DFT results

monoclinic Lu2TaNbO8 in C2, #5; DFT-PBEsol; direction-averaged hole mass m_h (harmonic mean): 1.753 m0
cubic Ca2Ta2O7 in Fd-3m, #227, -0.75% biaxial strain parallel to (111); DFT-PBEsol; direction-averaged hole mass m_h (harmonic mean): 1.548 m0; strain energy E_s: 1.765 meV/atom; ⟨σ_∥⟩ (tension positive): -2.641 GPa
monoclinic In8Te2Se3S3 in Cm, #8; PBEsol+D3(BJ); direction-averaged hole mass m_h (harmonic mean): 0.159 m0
tetragonal WS3 in P-421m, #113, under 2 GPa; PBE+D3(BJ) (remark: doubtful: the gap is so narrow that the bands may be inverted); direction-averaged hole mass m_h (harmonic mean): 0.671 m0